Computed values

We ran DFT-r2SCAN on an O atom (bonded to 3 In and 1 Zn; 3.51 Å from the defect) at an O vacancy holding one H (charge -1; as H on metal; the missing O was bonded to 1 In and 3 Zn; nearest metals Zn at 1.8 Å, Zn at 2.2 Å, In at 2.3 Å, Zn at 2.5 Å and Zn at 3.1 Å) in amorphous oxide of In and Zn in the atomic ratio 1:5 (remark: such values missed their lab check; a learned potential made the glass; it may ionize in a larger cell; metals trap two of the electrons, and in HSE06 such forms are almost never as stable as charge +1) and found that its quadrupole coupling C_Q of ¹⁷O is 2.54 MHz and its field-gradient asymmetry η is 0.36.

When the Zr-O bond-breaking step in wet etching of ZrO₂ (modeled by the Zr(OH)₃-OZr(OH)₃ cluster) by liquid water (hydrolysis in pure water, 3 additional explicit water molecules) is calculated with ωB97M-V/C-PCM//B3LYP-D4 (remark: this method missed its lab check; includes the metal's uptake of water; the metal may hold too few waters; forms with a further bridge, which can be much lower, were left out), the Gibbs energy of the reactant complex relative to the separated reactants (25 °C) is -101.5 kJ/mol, the Gibbs energy of the transition state relative to the separated reactants (Zr-O breaks, 25 °C) is -33.9 kJ/mol and the Gibbs energy of the product complex relative to the separated reactants (25 °C) is -34.0 kJ/mol.

When an F atom (bonded to Al of the surface) of reacted NF3 (split into N (on Al and Ni) and 3 × F (on Al)) on bare NiAl(110) (coverage 1.08 per nm²) is calculated with PBEsol ΔSCF on r²SCAN+rVV10 geometries (remark: not checked against measurements; other products may be lower), the core-level F 1s binding-energy shift (relative to F bonded to N in gaseous NF3, after adding the adsorbate-free surface's work function) is -6.41 eV.

When WF₆(ads) on surface-fluorinated α-phase Al₂O₃(0001) with 15.3 bridging F per 100 Å² (molecular adsorbate, areal density 0.73 nm⁻²) is calculated with rev-vdW-DF2//r²SCAN+rVV10 (remark: not checked against measurements), the adsorption energy (negative if bound) is -0.19 eV.

When F on O's site next to interstitial F in monoclinic HfO2 (space group P21/c) (charge +1, spin 1/2, on the O site with 3 Hf at a mean 2.08 Å, about C1 symmetry, nucleus: O with 1 F at 2.13 Å, 3 Hf at 2.16 to 2.22 Å and 1 O at 2.22 Å, with the most spin) is calculated with r²SCAN on HSE06 geometries (remark: a lower, rearranged state exists), the quadrupole coupling eQVzz/h of ¹⁷O is -10.3 MHz and the net spin on the atom (in its Voronoi cell) is 0.662 electrons.

We ran r²SCAN+rVV10 on Au_4/TiC(100) (clean surface) (most stable horizontal arrangement) and found that its shortest Au-Au distance within the cluster is 2.73 Å, its shortest distance to a surface C atom is 2.10 Å, its net Bader charge on the cluster is -0.59 e, its net Hirshfeld spin moment on the cluster is 0.0 μB and its adhesion energy against the free cluster frozen in this shape (positive if bound) is 5.97 eV.

When Mo on Al's site paired with one Al vacancy in Al8Mo3 (space group C2/m) (cell with β = 101°) is calculated with RPBE + transition-state theory with r²SCAN vibrations (remark: the same calculation in r2SCAN missed its lab check on diffusion in compounds; a lower path may exist; the path runs obliquely to this direction), the log10 of the defect's own diffusion coefficient in cm²/s at 300 °C (along c) is -21.0.

We ran HSE06-D3(BJ)//r²SCAN+rVV10 on the reaction Mg(C5H5)2(g) + NH2* → NH(MgC5H5)* + C5H6(g) (exchange with a surface group; the two bonds swap partners) at a surface Ga atom on Al₀.₂₅Ga₀.₇₅N(0001) surface with spectator H adatoms away from the reaction site (75% H coverage of the top-layer atoms, H bonded to a neighbouring Ga, lateral cell area 1.04 nm²) (remark: not checked against measurements; one random arrangement of the alloy; the surface rearranged as it relaxed) and found that its reaction energy (from the separated reactants to the separated products) is 0.03 eV, its reaction energy (from the separated reactants to the adsorbed products, before desorption) is -0.58 eV and its desorption energy of the gaseous product is 0.62 eV.